Calculated properties

r2SCAN meta-GGA run on α-BeH₂ in #72, at 300 K finished: median mean free path Λ of thermal energy carriers = 29 nm, median group velocity of heat-carrying phonons = 5.4 km s⁻¹, median phonon lifetime (heat-carrying modes) = 4.9 ps
r2SCAN+rVV10 run on Ga2TeSe4 in I4/m, at 300 K finished: median mean free path Λ of thermal energy carriers = 52 nm, median group velocity of heat-carrying phonons = 1.9 km s⁻¹, median phonon lifetime (heat-carrying modes) = 26 ps
r2SCAN meta-GGA run on CaFe2O4-type Sc₂SrO₄, at 600 K finished: median mean free path Λ of thermal energy carriers = 11 nm, median group velocity of heat-carrying phonons = 3.8 km s⁻¹, median phonon lifetime (heat-carrying modes) = 2.9 ps
r2SCAN meta-GGA run on MgZn₂F₆ (magnesium zinc fluoride) in #136, at 300 K finished: median mean free path Λ of thermal energy carriers = 22 nm, median group velocity of heat-carrying phonons = 3.0 km s⁻¹, median phonon lifetime (heat-carrying modes) = 5.9 ps
r2SCAN meta-GGA run on γ-Sn₃N₄, at 600 K finished: median mean free path Λ of thermal energy carriers = 120 nm, median group velocity of heat-carrying phonons = 3.5 km s⁻¹, median phonon lifetime (heat-carrying modes) = 33 ps
r2SCAN meta-GGA run on UO₃ (uranium oxide) in #19, at 300 K finished: median mean free path Λ of thermal energy carriers = 18 nm, median group velocity of heat-carrying phonons = 2.0 km s⁻¹, median phonon lifetime (heat-carrying modes) = 7.8 ps
r2SCAN meta-GGA run on BeS (beryllium sulfide) in #136, at 600 K finished: median mean free path Λ of thermal energy carriers = 36 nm, median group velocity of heat-carrying phonons = 4.3 km s⁻¹, median phonon lifetime (heat-carrying modes) = 8.6 ps
r2SCAN meta-GGA run on Ba2Sc2O5 in Ima2, at 300 K finished: median mean free path Λ of thermal energy carriers = 45 nm, median group velocity of heat-carrying phonons = 2.9 km s⁻¹, median phonon lifetime (heat-carrying modes) = 15 ps
r2SCAN+U run on PbMn₂SnO₈ (lead manganese tin oxide) in #65, at 600 K finished: median mean free path Λ of thermal energy carriers = 15 nm, median group velocity of heat-carrying phonons = 3.4 km s⁻¹, median phonon lifetime (heat-carrying modes) = 4.9 ps
r2SCAN meta-GGA run on SrLa₂O₄ (strontium lanthanum oxide) in #227, at 300 K finished: median mean free path Λ of thermal energy carriers = 98 nm, median group velocity of heat-carrying phonons = 2.5 km s⁻¹, median phonon lifetime (heat-carrying modes) = 37 ps
r2SCAN+U run on Fe₆O₇F₅ in #5, at 600 K finished: median mean free path Λ of thermal energy carriers = 9.7 nm, median group velocity of heat-carrying phonons = 3.5 km s⁻¹, median phonon lifetime (heat-carrying modes) = 2.2 ps
r2SCAN+U run on SrCo₃P₄O₁₄ in #14, at 600 K finished: median mean free path Λ of thermal energy carriers = 12 nm, median group velocity of heat-carrying phonons = 3.2 km s⁻¹, median phonon lifetime (heat-carrying modes) = 3.2 ps
r2SCAN meta-GGA run on antiferroelectric orthorhombic HfPbO₃, at 300 K finished: median mean free path Λ of thermal energy carriers = 1.1 nm, median group velocity of heat-carrying phonons = 1.7 km s⁻¹, median phonon lifetime (heat-carrying modes) = 0.88 ps
r2SCAN+rVV10 run on Na₂Ca₃Br₈ (sodium calcium bromide) in #12, at 300 K finished: median mean free path Λ of thermal energy carriers = 9.5 nm, median group velocity of heat-carrying phonons = 1.3 km s⁻¹, median phonon lifetime (heat-carrying modes) = 6.4 ps
r2SCAN+U+rVV10 run on saltonseaite (MnNaK₃Cl₆), at 300 K finished: median mean free path Λ of thermal energy carriers = 9.0 nm, median group velocity of heat-carrying phonons = 2.2 km s⁻¹, median phonon lifetime (heat-carrying modes) = 3.5 ps
r2SCAN meta-GGA run on TbNaGeO₄ in #62, at 600 K finished: median mean free path Λ of thermal energy carriers = 14 nm, median group velocity of heat-carrying phonons = 2.6 km s⁻¹, median phonon lifetime (heat-carrying modes) = 5.3 ps
r2SCAN meta-GGA run on PrTaO₄ (praseodymium tantalum oxide) in #14, at 300 K finished: median mean free path Λ of thermal energy carriers = 9.6 nm, median group velocity of heat-carrying phonons = 2.5 km s⁻¹, median phonon lifetime (heat-carrying modes) = 3.7 ps
r2SCAN meta-GGA run on Zn₂MoO₇Se in #4, at 300 K finished: median mean free path Λ of thermal energy carriers = 13 nm, median group velocity of heat-carrying phonons = 2.1 km s⁻¹, median phonon lifetime (heat-carrying modes) = 4.9 ps
r2SCAN meta-GGA run on Li3LaAs2 in P-3m1, at 600 K finished: median mean free path Λ of thermal energy carriers = 9.9 nm, median group velocity of heat-carrying phonons = 2.7 km s⁻¹, median phonon lifetime (heat-carrying modes) = 3.9 ps
r2SCAN+rVV10 run on AgCd₂AlTe₄ (silver cadmium aluminum telluride) in #121, at 300 K finished: median mean free path Λ of thermal energy carriers = 94 nm, median group velocity of heat-carrying phonons = 1.6 km s⁻¹, median phonon lifetime (heat-carrying modes) = 56 ps
r2SCAN+U run on columbite Nb₂CoO₆, at 600 K finished: median mean free path Λ of thermal energy carriers = 13 nm, median group velocity of heat-carrying phonons = 3.2 km s⁻¹, median phonon lifetime (heat-carrying modes) = 3.6 ps
r2SCAN+rVV10 run on MgHgSe₂ (magnesium mercury selenide) in #31, at 300 K finished: median mean free path Λ of thermal energy carriers = 8.4 nm, median group velocity of heat-carrying phonons = 1.6 km s⁻¹, median phonon lifetime (heat-carrying modes) = 4.4 ps
r2SCAN meta-GGA run on LaSrON in #160, at 600 K finished: median mean free path Λ of thermal energy carriers = 6.9 nm, median group velocity of heat-carrying phonons = 2.8 km s⁻¹, median phonon lifetime (heat-carrying modes) = 2.5 ps
r2SCAN meta-GGA run on gamma-MnP₄, at 300 K finished: median mean free path Λ of thermal energy carriers = 130 nm, median group velocity of heat-carrying phonons = 4.7 km s⁻¹, median phonon lifetime (heat-carrying modes) = 24 ps